- Sc3OsC4 in Immm: r2SCAN meta-GGA density 6.72 g/cm³, energy above competing phases 2 meV/atom, cohesive energy 6.88 eV/atom, states at Fermi level 0.28 per eV per atom
- K2Mg3SiP4 in No. 21: HSE06 hybrid DFT calculated band gap 1.97 eV
- Cd3InO4 in No. 121: r2SCAN meta-GGA density 6.55 g/cm³, energy above competing phases 104 meV/atom, cohesive energy 3.37 eV/atom, states at Fermi level 0.11 per eV per atom
- MnSc2O4 in No. 227: r2SCAN+U mean linear thermal expansion at 300 K in the full quasi-harmonic approximation by r2SCAN+U 6.5 10⁻⁶/K, share of the positive part of the expansion at 300 K that modes with a negative Grüneisen parameter cancel, by r2SCAN+U 8 %
- Y3GaO6 in No. 36: HSE06 hybrid DFT volume 13.2 Å³/atom
- Ba2YInTe5 in Cmc21: phonons at Γ and the response to a field (r2SCAN) static permittivity, as AMSET was given it 14.3, polar phonon's effective energy 16 meV
- Mg2VO3 in No. 164: Boltzmann equation in the hybrid HSE06 (remark: without scattering by spins) ratio of the best direction's lattice thermal conductivity to the worst's at 300 K by the Boltzmann equation in HSE06 1.35, lattice thermal conductivity in its worst direction at 300 K by the Boltzmann equation in HSE06 23.76 W/(m K), mean lattice thermal conductivity in HSE06 at 300 K 29.35 W/(m K)
- TaWB2 in No. 38: r2SCAN meta-GGA shear modulus 216 GPa, Young's modulus 532 GPa
- KMgP in No. 129: HSE06 hybrid DFT formation energy -0.74 eV/atom
- 1T-LiTiS2(10-12) in No. 164: r2SCAN+rVV10 work function 4.07 eV
- Ruddlesden-Popper Ba2PbO4 in I4/mmm, gap: HSE06, wavelength: 589, thickness: 500: r2SCAN meta-GGA calculated Kane energy of the transition across the least direct gap 0.79 eV
- HfTeO5 in C2/c, start: r²SCAN: GW (G0W0@r2SCAN) calculated band gap 4.57 eV
- Ti3Si in P42/n: r2SCAN meta-GGA shear modulus 72 GPa, Young's modulus 182 GPa
- MgVO3 in No. 63: r2SCAN meta-GGA density 2.96 g/cm³, energy above competing phases -4 meV/atom, cohesive energy 5.79 eV/atom
- PrPS in No. 62: HSE06 hybrid DFT (remark: 4f levels left out) calculated least direct gap 1.23 eV
- CuCdAlTe3 in Cc, (101) surface: r2SCAN meta-GGA surface energy 0.36 J/m2